Computed values

According to r²SCAN+rVV10, S₂Se₄TaV₂ (space group P3m1, No. 156) has a magnetic moment at the Ta site of 0.31 μ_B.